Task: estimate the PBEsol result for a 2D sheet of MoReSe4.
Answer: unit-cell edge length a 3.186 Å, lattice constant b 5.678 Å, ⟨dNN⟩ 2.502 Å, out-of-plane distance between the outermost atoms 3.583 Å, shortest Se nearest-neighbour distance 2.484 Å and d_max from Se to its first coordination shell 2.575 Å

Task: estimate the PBEsol result for cubic perovskite CaPdH3.
Answer: crystal density 4.997 g/cm3, ⟨dNN⟩ 1.991 Å, unit-cell edge length a 3.676 Å and average Pd-site bond length (6 nearest neighbors) 1.838 Å

Q: What does PBEsol give for tetragonal ordered SrZr0.5Ti0.5O3 (P4/mcc, #124)?
A: The relative energy E_rel (reference: I4/m ordering) is 13.83 meV atom⁻¹.

Q: What does PBEsol give for 10H-ZnS (P63mc) (-1.5% uniaxial strain along [11-20], other dimensions held)?
A: The CBM effective mass is 0.17 m_0.
As measured, unstrained ZnS (phase not stated) has an electron mass of 0.28 m_e (300 K).